Simulation summary

C$_{7}$H$_{11}$KO$_{9}$S [P$\bar{1}$] was studied in r²SCAN+rVV10, where its Pugh ratio (K/G) equals 2.53, its longitudinal speed of sound equals 4.08 km/s, its shear wave velocity equals 2.07 km/s, its Debye velocity equals 2.32 km/s, its Debye temperature equals 325 K and its κ$_{ph}$,min equals 1.0 W/(m·K).
Within r²SCAN+rVV10, Ba$_{6}$Pt$_{2}$As [C2/m] (remark: metallic, and in good metals electrons carry most of the heat) is found to have a Pugh ratio (K/G) of 2.23, a longitudinal speed of sound of 2.07 km/s, a shear wave velocity of 1.10 km/s, a Debye velocity of 1.23 km/s, a Debye temperature of 101 K and a κ$_{ph}$,min of 0.18 W/(m·K).
Mg$_{4}$IrSn [P$\bar{1}$] was studied in r²SCAN (remark: metallic, and in good metals electrons carry most of the heat), where its Pugh ratio (K/G) equals 2.74, its longitudinal speed of sound equals 3.42 km/s, its shear wave velocity equals 1.70 km/s, its Debye velocity equals 1.90 km/s, its Debye temperature equals 202 K and its κ$_{ph}$,min equals 0.48 W/(m·K).
Mn$_{2}$CoAl [F$\bar{4}$3m] was studied in r²SCAN, where its Pugh ratio (K/G) equals 1.14, its longitudinal speed of sound equals 5.94 km/s, its shear wave velocity equals 3.78 km/s, its Debye velocity equals 4.15 km/s, its Debye temperature equals 534 K and its κ$_{ph}$,min equals 1.4 W/(m·K).
Within r²SCAN, Ru$_{2}$InP [Pmmn] (remark: metallic, and in good metals electrons carry most of the heat) is found to have a Pugh ratio (K/G) of 2.31, a longitudinal speed of sound of 5.43 km/s, a shear wave velocity of 2.84 km/s, a Debye velocity of 3.18 km/s, a Debye temperature of 376 K and a κ$_{ph}$,min of 0.98 W/(m·K).
Sc$_{2}$Rh$_{5}$AlB$_{2}$ [P4/mbm] was studied in r²SCAN (remark: metallic, and in good metals electrons carry most of the heat), where its Pugh ratio (K/G) equals 1.95, its longitudinal speed of sound equals 6.53 km/s, its shear wave velocity equals 3.60 km/s, its Debye velocity equals 4.02 km/s, its Debye temperature equals 507 K and its κ$_{ph}$,min equals 1.4 W/(m·K).
Within r²SCAN, CaNb$_{2}$O$_{4}$ [Pbcm] is found to have a Pugh ratio (K/G) of 1.90, a longitudinal speed of sound of 7.20 km/s, a shear wave velocity of 4.01 km/s, a Debye velocity of 4.46 km/s, a Debye temperature of 571 K and a κ$_{ph}$,min of 1.6 W/(m·K).
Within r²SCAN, Mn$_{8}$Si$_{2}$B$_{3}$ [Pmmn] (remark: metallic, and in good metals electrons carry most of the heat) is found to have a Pugh ratio (K/G) of 1.34, a longitudinal speed of sound of 7.01 km/s, a shear wave velocity of 4.29 km/s, a Debye velocity of 4.74 km/s, a Debye temperature of 637 K and a κ$_{ph}$,min of 1.8 W/(m·K).
V4MoSe10 [R3m] was studied in r²SCAN+rVV10, where its Pugh ratio (K/G) equals 1.65, its longitudinal speed of sound equals 3.70 km/s, its shear wave velocity equals 2.14 km/s, its Debye velocity equals 2.38 km/s, its Debye temperature equals 259 K and its κ$_{ph}$,min equals 0.59 W/(m·K).
Sc$_{2}$NiPt$_{3}$Ga$_{2}$ [P3m1] was studied in r²SCAN (remark: metallic, and in good metals electrons carry most of the heat), where its Pugh ratio (K/G) equals 3.43, its longitudinal speed of sound equals 4.41 km/s, its shear wave velocity equals 2.02 km/s, its Debye velocity equals 2.28 km/s, its Debye temperature equals 267 K and its κ$_{ph}$,min equals 0.73 W/(m·K).
Within r²SCAN, BaMg$_{2}$Si$_{2}$O$_{7}$ [C2/c] is found to have a Pugh ratio (K/G) of 1.62, a longitudinal speed of sound of 5.83 km/s, a shear wave velocity of 3.39 km/s, a Debye velocity of 3.76 km/s, a Debye temperature of 474 K and a κ$_{ph}$,min of 1.3 W/(m·K).
Within r²SCAN, GaVO$_{4}$ [I$\bar{4}$] is found to have a Pugh ratio (K/G) of 0.95, a longitudinal speed of sound of 2.93 km/s, a shear wave velocity of 1.94 km/s, a Debye velocity of 2.12 km/s, a Debye temperature of 235 K and a κ$_{ph}$,min of 0.52 W/(m·K).
Within r²SCAN, ScCoZn$_{2}$ [Cmcm] (remark: metallic, and in good metals electrons carry most of the heat) is found to have a Pugh ratio (K/G) of 3.12, a longitudinal speed of sound of 4.60 km/s, a shear wave velocity of 2.18 km/s, a Debye velocity of 2.45 km/s, a Debye temperature of 294 K and a κ$_{ph}$,min of 0.81 W/(m·K).
Within r²SCAN, TaWC [P3m1] (remark: metallic, and in good metals electrons carry most of the heat) is found to have a Pugh ratio (K/G) of 1.74, a longitudinal speed of sound of 5.77 km/s, a shear wave velocity of 3.29 km/s, a Debye velocity of 3.66 km/s, a Debye temperature of 462 K and a κ$_{ph}$,min of 1.2 W/(m·K).
Ba$_{3}$Bi$_{2}$InO$_{9}$ [P$\bar{3}$m1] was studied in r²SCAN (remark: metallic, and in good metals electrons carry most of the heat), where its Pugh ratio (K/G) equals 1.73, its longitudinal speed of sound equals 5.44 km/s, its shear wave velocity equals 3.11 km/s, its Debye velocity equals 3.46 km/s, its Debye temperature equals 412 K and its κ$_{ph}$,min equals 1.0 W/(m·K).
Mn$_{4}$OF$_{6}$ [P4$_{2}$/nmc] was studied in r²SCAN+U, where its Pugh ratio (K/G) equals 2.73, its longitudinal speed of sound equals 6.11 km/s, its shear wave velocity equals 3.03 km/s, its Debye velocity equals 3.40 km/s, its Debye temperature equals 442 K and its κ$_{ph}$,min equals 1.3 W/(m·K).
Tl2Al2Sb2O7 [P-3m1] was studied in r²SCAN, where its Pugh ratio (K/G) equals 2.35, its longitudinal speed of sound equals 3.72 km/s, its shear wave velocity equals 1.94 km/s, its Debye velocity equals 2.17 km/s, its Debye temperature equals 246 K and its κ$_{ph}$,min equals 0.62 W/(m·K).
Within r²SCAN+rVV10, AuZrF$_{6}$ [P$\bar{1}$] is found to have a Pugh ratio (K/G) of 2.77, a longitudinal speed of sound of 2.96 km/s, a shear wave velocity of 1.46 km/s, a Debye velocity of 1.64 km/s, a Debye temperature of 199 K and a κ$_{ph}$,min of 0.54 W/(m·K).
Within r²SCAN, LaPt$_{3}$Si [I4mm] (remark: metallic, and in good metals electrons carry most of the heat) is found to have a Pugh ratio (K/G) of 2.86, a longitudinal speed of sound of 4.22 km/s, a shear wave velocity of 2.06 km/s, a Debye velocity of 2.31 km/s, a Debye temperature of 260 K and a κ$_{ph}$,min of 0.66 W/(m·K). In experiments on LaPt3Si (phase not stated), the Debye temperature is 255 K (calorimetric, low-temperature fit, specific heat).
CoSe$_{2}$ [C2/m] was studied in r²SCAN (remark: metallic, and in good metals electrons carry most of the heat), where its Pugh ratio (K/G) equals 1.56, its longitudinal speed of sound equals 5.10 km/s, its shear wave velocity equals 3.00 km/s, its Debye velocity equals 3.33 km/s, its Debye temperature equals 384 K and its κ$_{ph}$,min equals 0.93 W/(m·K). In experiments on CoSe2 (phase not stated), the Debye temperature is 345 K (polycrystal, calorimetric).
Within r²SCAN, Pd$_{3}$PtSe$_{4}$ [P4$_{2}$/m] is found to have a Pugh ratio (K/G) of 3.68, a longitudinal speed of sound of 4.08 km/s, a shear wave velocity of 1.82 km/s, a Debye velocity of 2.06 km/s, a Debye temperature of 225 K and a κ$_{ph}$,min of 0.58 W/(m·K).
LaIrGa$_{2}$ [P2$_{1}$/m] was studied in r²SCAN (remark: metallic, and in good metals electrons carry most of the heat), where its Pugh ratio (K/G) equals 3.24, its longitudinal speed of sound equals 3.56 km/s, its shear wave velocity equals 1.67 km/s, its Debye velocity equals 1.88 km/s, its Debye temperature equals 205 K and its κ$_{ph}$,min equals 0.52 W/(m·K).
Mg$_{3}$RhZn [Pmmn] was studied in r²SCAN (remark: metallic, and in good metals electrons carry most of the heat), where its Pugh ratio (K/G) equals 4.37, its longitudinal speed of sound equals 4.42 km/s, its shear wave velocity equals 1.85 km/s, its Debye velocity equals 2.09 km/s, its Debye temperature equals 237 K and its κ$_{ph}$,min equals 0.66 W/(m·K).
Y3Mg3Cu2Zn [P-62m] was studied in r²SCAN (remark: metallic, and in good metals electrons carry most of the heat), where its Pugh ratio (K/G) equals 2.34, its longitudinal speed of sound equals 4.62 km/s, its shear wave velocity equals 2.41 km/s, its Debye velocity equals 2.70 km/s, its Debye temperature equals 287 K and its κ$_{ph}$,min equals 0.67 W/(m·K).
RbSO4F [P-1] was studied in r²SCAN, where its Pugh ratio (K/G) equals 1.79, its longitudinal speed of sound equals 3.25 km/s, its shear wave velocity equals 1.84 km/s, its Debye velocity equals 2.05 km/s, its Debye temperature equals 245 K and its κ$_{ph}$,min equals 0.62 W/(m·K).
V$_{3}$Sb(PO$_{4}$)$_{6}$ [P1] was studied in r²SCAN, where its Pugh ratio (K/G) equals 1.33, its longitudinal speed of sound equals 6.20 km/s, its shear wave velocity equals 3.80 km/s, its Debye velocity equals 4.20 km/s, its Debye temperature equals 534 K and its κ$_{ph}$,min equals 1.4 W/(m·K).
Within r²SCAN, FeCo$_{2}$ [I4/mmm] (remark: metallic, and in good metals electrons carry most of the heat) is found to have a Pugh ratio (K/G) of 1.67, a longitudinal speed of sound of 6.49 km/s, a shear wave velocity of 3.75 km/s, a Debye velocity of 4.16 km/s, a Debye temperature of 553 K and a κ$_{ph}$,min of 1.5 W/(m·K).
Within r²SCAN, La$_{3}$RhPd$_{2}$InSn$_{2}$ [Amm2] (remark: metallic, and in good metals electrons carry most of the heat) is found to have a Pugh ratio (K/G) of 2.66, a longitudinal speed of sound of 3.96 km/s, a shear wave velocity of 1.98 km/s, a Debye velocity of 2.23 km/s, a Debye temperature of 230 K and a κ$_{ph}$,min of 0.53 W/(m·K).
Within r²SCAN, Y$_{2}$IrSi$_{2}$ [C2/m] (remark: metallic, and in good metals electrons carry most of the heat) is found to have a Pugh ratio (K/G) of 1.49, a longitudinal speed of sound of 5.51 km/s, a shear wave velocity of 3.28 km/s, a Debye velocity of 3.63 km/s, a Debye temperature of 401 K and a κ$_{ph}$,min of 0.92 W/(m·K).
Ba2In2Ga [C2/m] was studied in r²SCAN (remark: metallic, and in good metals electrons carry most of the heat), where its Pugh ratio (K/G) equals 1.58, its longitudinal speed of sound equals 3.21 km/s, its shear wave velocity equals 1.88 km/s, its Debye velocity equals 2.09 km/s, its Debye temperature equals 188 K and its κ$_{ph}$,min equals 0.36 W/(m·K).
TiCr$_{3}$Ga$_{2}$C$_{2}$ [P3m1] was studied in r²SCAN (remark: metallic, and in good metals electrons carry most of the heat), where its Pugh ratio (K/G) equals 1.39, its longitudinal speed of sound equals 6.60 km/s, its shear wave velocity equals 4.00 km/s, its Debye velocity equals 4.42 km/s, its Debye temperature equals 570 K and its κ$_{ph}$,min equals 1.5 W/(m·K).
Within r²SCAN, AgWSbO$_{6}$ [P$\bar{3}$1c] is found to have a Pugh ratio (K/G) of 3.20, a longitudinal speed of sound of 4.03 km/s, a shear wave velocity of 1.89 km/s, a Debye velocity of 2.13 km/s, a Debye temperature of 266 K and a κ$_{ph}$,min of 0.77 W/(m·K).